| Formula | Space group | Case | Method | Remark | Result |
|---|---|---|---|---|---|
| IrO2 | P42/mnm | rutile-type structure, in tension along [100], other stresses relaxed | r2SCAN | run without spin, though a magnetic state lies lower at the highest stress | energy relative to the unstrained structure at 30% tensile strain 434.4 meV/atom; energy relative to the unstrained structure at 32.5% tensile strain 504.9 meV/atom; energy relative to the unstrained structure at 35% tensile strain 574.0 meV/atom; energy relative to the unstrained structure at 37.5% tensile strain 638.8 meV/atom |
| InGaZnO4 (amorphous) | - | Ga atom (bonded to 4 O; 3.85 Å from the defect) at an O vacancy (charge 0; the missing O was bonded to 1 In, 2 Ga and 1 Zn; nearest metals Ga at 1.5 Å, Ga at 1.7 Å, Zn at 2.2 Å, In at 2.4 Å and Ga at 3.5 Å) | LAK on r2SCAN geometries | such values missed their lab check; a learned potential made the glass | ⁷¹Ga quadrupolar coupling constant C_Q 27.9 MHz |
| Mo3Si | Pm-3n | freestanding 0.78-nm-thick (110)-oriented thin film, thickness 9 atomic layers, two Si-terminated surfaces, T = 300 K, I ∥ [001], resolved by atomic-sphere weights | r2SCAN | - | fraction of the ballistic conductance carried by layer 1 from the top (Si) 2.4 %; fraction of the ballistic conductance carried by layer 2 from the top (Mo) 18.6 %; fraction of the ballistic conductance carried by layer 3 from the top (Mo) 16.7 %; fraction of the ballistic conductance carried by layer 4 from the top (Mo) 11.7 %; fraction of the ballistic conductance carried by layer 5 from the top (Si) 1.1 % |
| alpha-quartz SiO2 | P3221 | Nb on Si's site, net spin 2 μB at charge -1 and 1 μB at charge -2 | HSE06 | - | charge-state transition level (−/2−) referenced to the VBM 7.27 eV; charge-state transition level (−/2−) under the CBM 0.56 eV |
| gas-phase ion-pair dissociation e⁻ + TaOCl3 → TaCl3⁺ + O⁻ + e⁻ | - | - | r2SCAN-D4//ωB97X-D3(BJ) | not checked against measurements | thermochemical threshold at 0 K 14.25 eV |
| bare, distorted (100) surface of cubic TaN | - | surface Ta atom (bonded to 5 N, and to Si of the adsorbate; 0.6 Å below the adsorbate-free surface's top heavy atom) beside reacted SiH2Cl2 (split into ClH2Si (on Ta) and Cl (on Ta)), adsorbed at an areal density of 0.65/nm² | r2SCAN on r2SCAN+rVV10 geometries | the thin slab distorts; the surface is metastable, as it has a lower form; other products may be lower | Bader effective charge of tantalum in the ground state 1.73 e; Bader charge on Ta in the core-hole state, including the charge of the hole 1.18 e |
| pre-reaction complex of the gas-phase ligand exchange MoO2F2 + AlCl3 → MoO2ClF + AlCl2F | - | spin-zero state | ωB97X-D3(BJ) | - | d(Mo–F) for the bond broken by the reaction 1.84 angstrom; Mo–F Mayer BO (bond cleaved in the reaction) 0.89; d(Al–Cl) for the bond broken by the reaction 2.24 angstrom; Al–Cl Mayer BO (bond cleaved in the reaction) 0.68; Mo–Cl distance (bond formed in the reaction) 2.56 angstrom; Mayer bond index of the Mo-Cl bond that the reaction creates 0.62 |
| elementary step CH3C(N)NC(CH2)CH2* → CH2C(CH2)NC(CH2)N* + H* on the Ni-terminated (100) surface of δ-Ni2Si (axes b < a < c) | - | - | RPBE//rev-vdW-DF2 | not checked against measurements | surface reaction energy ΔE, each adsorbate in its own cell 1.12 eV |